Calculated properties

crystal  system  method  remark  result
gaseous Ga(OEt)2  name: diethoxogallium  ωB97M-V//ωB97X-D3(BJ)  -  ΔE_relax (cation, neutral geometry → cation geometry) -1.24 eV; energy of the relaxed anion relative to the anion at the neutral geometry -0.64 eV
gaseous Ge(hmds)  name: (bis(trimethylsilyl)amido)germanium  ωB97M-V//ωB97X-D3(BJ)  -  ΔE_relax (cation, neutral geometry → cation geometry) -0.42 eV; energy of the relaxed anion relative to the anion at the neutral geometry -0.34 eV
gaseous ZnMeBr  name: bromo(methyl)zinc  ωB97M-V//ωB97X-D3(BJ)  -  ΔE_relax (cation, neutral geometry → cation geometry) -0.28 eV
gaseous GeFBr  name: bromofluorogermylene  ωB97M-V//ωB97X-D3(BJ)  -  ΔE_relax (cation, neutral geometry → cation geometry) -0.19 eV; energy of the relaxed anion relative to the anion at the neutral geometry -0.23 eV
gaseous RuF3  name: ruthenium trifluoride  ωB97M-V//ωB97X-D3(BJ)  a ground state's spin is unsure  ΔE_relax (cation, neutral geometry → cation geometry) -0.32 eV
gaseous AuF2  name: gold difluoride  ωB97M-V//ωB97X-D3(BJ)  not a one-electron transition, so may not be a spectrum's first strong band  ΔE_relax (cation, neutral geometry → cation geometry) -0.09 eV
gaseous Nb(SH)3  name: tris(sulfanyl)niobium  ωB97M-V//ωB97X-D3(BJ)  the neutral has a lower form  ΔE_relax (cation, neutral geometry → cation geometry) -0.44 eV; energy change on anion relaxation after vertical electron attachment (with structural rearrangement) -1.77 eV
gaseous Al(CF3)3  name: tris(trifluoromethyl)aluminium  ωB97M-V//ωB97X-D3(BJ)  -  energy of the optimised cation (weakly bound fragments) relative to the cation at the neutral geometry -3.92 eV; energy of the relaxed anion relative to the anion at the neutral geometry -0.90 eV
gaseous Ca(OH)2  name: dihydroxocalcium  ωB97M-V//ωB97X-D3(BJ)  -  ΔE_relax (cation, neutral geometry → cation geometry) -0.88 eV
gaseous SiH3(OtBu)  name: (tert-butoxy)silane  ωB97M-V//ωB97X-D3(BJ)  -  ΔE_relax (cation, neutral geometry → cation geometry) -0.53 eV
gaseous InH2(OMe)  name: dihydrido(methoxo)indium  ωB97M-V//ωB97X-D3(BJ)  -  ΔE_relax (cation, neutral geometry → cation geometry) -0.77 eV; energy of the relaxed anion relative to the anion at the neutral geometry -0.55 eV
gaseous SiH2F2  name: difluorosilane  ωB97M-V//ωB97X-D3(BJ)  -  ΔE_relax (cation, neutral geometry → cation geometry) -0.62 eV
gaseous SnH3(SiH3)  name: trihydrido(silyl)tin  ωB97M-V//ωB97X-D3(BJ)  -  ΔE_relax (cation, neutral geometry → cation geometry) -0.96 eV
gaseous MoMe(CO)  name: carbonyl(methyl)molybdenum  ωB97M-V//ωB97X-D3(BJ)  -  ΔE_relax (cation, neutral geometry → cation geometry) -0.80 eV
gaseous NbF  name: niobium monofluoride  ωB97M-V//ωB97X-D3(BJ)  -  ΔE_relax (cation, neutral geometry → cation geometry) -0.05 eV
gaseous Al(vinyl)2  name: divinylaluminium  ωB97M-V//ωB97X-D3(BJ)  -  ΔE_relax (cation, neutral geometry → cation geometry) -0.95 eV; energy of the relaxed anion relative to the anion at the neutral geometry -0.37 eV
gaseous Sc(vinyl)Cl2  name: dichloro(vinyl)scandium  ωB97M-V//ωB97X-D3(BJ)  -  cation relaxation energy (E_rearranged − E_neutral geometry) -1.19 eV; energy change on anion relaxation after vertical electron attachment (with structural rearrangement) -0.41 eV
gaseous OCH3  name: methoxy radical  ωB97M-V//ωB97X-D3(BJ)  -  cation relaxation energy (E_rearranged − E_neutral geometry) -3.70 eV; energy of the relaxed anion relative to the anion at the neutral geometry -0.16 eV
gaseous ZrPhCl3  name: trichloro(phenyl)zirconium  ωB97M-V//ωB97X-D3(BJ)  -  ΔE_relax (cation, neutral geometry → cation geometry) -0.50 eV; energy of the relaxed anion relative to the anion at the neutral geometry -0.36 eV
gaseous HfCl3(NHtBu)  name: (tert-butylamido)trichlorohafnium  ωB97M-V//ωB97X-D3(BJ)  -  ΔE_relax (cation, neutral geometry → cation geometry) -0.54 eV; energy of the relaxed anion relative to the anion at the neutral geometry -0.54 eV
gaseous CoOCl  name: chlorooxocobalt  ωB97M-V//ωB97X-D3(BJ)  a ground state's spin is unsure; spin-contaminated  ΔE_relax (cation, neutral geometry → cation geometry) -0.21 eV
gaseous Al(AsH3)  name: (arsine)aluminium  ωB97M-V//ωB97X-D3(BJ)  -  ΔE_relax (cation, neutral geometry → cation geometry) -0.14 eV; energy of the relaxed anion relative to the anion at the neutral geometry -0.09 eV
gaseous acnac  name: the neutral radical of the 4-methylamino-3-penten-2-onato ligand  ωB97M-V//ωB97X-D3(BJ)  -  cation relaxation energy (E_rearranged − E_neutral geometry) -2.79 eV; energy of the relaxed anion relative to the anion at the neutral geometry -0.45 eV
gaseous PtOBr2  name: dibromooxoplatinum  ωB97M-V//ωB97X-D3(BJ)  a ground state's spin is unsure; spin-contaminated; lacks the spin-orbit correction  ΔE_relax (cation, neutral geometry → cation geometry) -0.56 eV
gaseous SiH2BrI  name: bromoiodosilane  ωB97M-V//ωB97X-D3(BJ)  -  ΔE_relax (cation, neutral geometry → cation geometry) -0.40 eV
gaseous Ge2H6  name: digermane  ωB97M-V//ωB97X-D3(BJ)  -  ΔE_relax (cation, neutral geometry → cation geometry) -0.99 eV
gaseous Ca(OH)  name: hydroxocalcium  ωB97M-V//ωB97X-D3(BJ)  -  ΔE_relax (cation, neutral geometry → cation geometry) -0.07 eV; energy of the relaxed anion relative to the anion at the neutral geometry -0.03 eV
gaseous SiI(NMe2)2  name: bis(dimethylamido)iodosilicon  ωB97M-V//ωB97X-D3(BJ)  -  ΔE_relax (cation, neutral geometry → cation geometry) -1.35 eV; energy of the relaxed anion relative to the anion at the neutral geometry -1.05 eV
gaseous GeH2(NH2)  name: amidodihydridogermanium  ωB97M-V//ωB97X-D3(BJ)  -  ΔE_relax (cation, neutral geometry → cation geometry) -1.03 eV; energy of the relaxed anion relative to the anion at the neutral geometry -0.73 eV
gaseous Ru(MeCp)H  name: hydrido(methylcyclopentadienyl)ruthenium  ωB97M-V//ωB97X-D3(BJ)  -  ΔE_relax (cation, neutral geometry → cation geometry) -0.35 eV
gaseous Mo(NtBu)2(NMe2)2  name: bis(tert-butylimido)bis(dimethylamido)molybdenum  ωB97M-V//ωB97X-D3(BJ)  -  ΔE_relax (cation, neutral geometry → cation geometry) -0.15 eV
gaseous CrOCl4  name: tetrachlorooxochromium  ωB97M-V//ωB97X-D3(BJ)  spin-contaminated  cation relaxation energy (E_rearranged − E_neutral geometry) -1.48 eV